First-principles data

GFN1-xTB (tight binding) gives the ruthenium nickel silicide RuNi3Si8 in Pm-3m (remark: without LO-TO splitting) a highest optical phonon frequency at Γ of 300 1/cm.